Calculated properties

| Formula | Symmetry | Case | Theory | Result |
|---|---|---|---|---|
| PdPtFe2 | P4/mmm | - | DFT (PBEsol) | lowest zone-center optical phonon frequency (negative if imaginary) 113.0 cm⁻¹ |
| ordered Sn0.5Ge0.5O2 | Cmmm | - | PBE+D3(BJ) | lowest zone-center optical phonon frequency (negative if imaginary) 108.7 cm⁻¹ |
| alpha-Sn | - | -0.8% uniaxial strain along [001] | PET-OMAD-S (machine-learned potential) | lowest zone-center optical phonon frequency (negative if imaginary) 183.2 cm⁻¹ |
| BiPtBa | P213 | - | DFT (PBE) | lowest zone-center optical phonon frequency (negative if imaginary) 30.86 cm⁻¹ |
| NbKNCl | P-6m2 | - | MACE-MPA-0 (machine-learned potential) | lowest zone-center optical phonon frequency (negative if imaginary) -129.5 cm⁻¹ |
| ordered In0.75Ga0.25Se | P3m1 | -0.5% uniaxial strain along [0001] | PET-OMAD-S+D3(BJ) (machine-learned potential) | lowest zone-center optical phonon frequency (negative if imaginary) 22.29 cm⁻¹ |
| AuHf2 | I4/mmm | - | r2SCAN meta-GGA | lowest zone-center optical phonon frequency (negative if imaginary) 80.36 cm⁻¹ |
| ordered Mg0.5Zn0.5O | P3m1 | +1% biaxial strain in the (0001) plane | rigid-ion Morse (force field) | lowest zone-center optical phonon frequency (negative if imaginary) 144.6 cm⁻¹ |
| Fe2CoNi5 | Pmmm | - | EAM (force field) | lowest zone-center optical phonon frequency (negative if imaginary) 149.7 cm⁻¹ |
| ordered MgS0.25Te0.75 | P-4m2 | - | DFT (PBE) | lowest zone-center optical phonon frequency (negative if imaginary) 45.98 cm⁻¹; direction-averaged optical dielectric constant 5.285; static refractive index n(0) averaged over directions 2.299; Δn (ne − no) 0.017 |
| B2 RuAl | Pm-3m | -1% biaxial strain in the (111) plane | DFT (PBEsol) | lowest zone-center optical phonon frequency (negative if imaginary) 314.8 cm⁻¹ |
| TiSiC2 | R3m | -0.8% uniaxial strain along [0001] | PET-OMAD-S (machine-learned potential) | lowest zone-center optical phonon frequency (negative if imaginary) 157.0 cm⁻¹ |